DFT results

With HSE06@PBE, we obtain for the (110) surface plane of sphalerite-type cadmium telluride (7.0 Å thick layer) a conduction band minimum below the vacuum level of 3.61 eV. When CdTe (zinc blende, F-43m) is measured, the electron affinity is 4.3 eV.

With HSE06@PBE, we obtain for a sheet of HgSbSe2S (remark: doubtful) a conduction band minimum below the vacuum level of 4.62 eV.

Calculations on a (001)-oriented film of germania (~9 Å thick) with rev-vdW-DF2 yield a conduction band minimum below the vacuum level of 6.78 eV.

With DFT-PBEsol, we obtain for the (010) surface plane of GST (space group Cm) (6.0 Å thick layer) a conduction band minimum below the vacuum level of 3.87 eV.

Calculations on a sheet of rhombohedral Sb2Se3 (space group R-3m) (1 layer) with HSE06+D3(BJ) yield a conduction band minimum below the vacuum level of 4.69 eV. Experiment gives Sb2Se3 (Pnma) an electron affinity of 4.15 eV.

Calculations on a two-dimensional structure of tetradymite (Bi₂Te₂S) (1 monolayer) with r2SCAN+D3(BJ) yield a conduction band minimum below the vacuum level of 4.43 eV.

Calculations on the (112̄0) surface plane of InAlPAs (space group R3m) (8.1 Å thick layer) with DFT-PBEsol yield a conduction band minimum below the vacuum level of 4.09 eV.

With DFT-PBEsol, we obtain for the (10-10) surface of h-MgO (space group P63/mmc) (9.1 Å film) a conduction band minimum below the vacuum level of 2.23 eV. In the lab, MgO (Fm-3m) shows an electron affinity of 0.85 eV.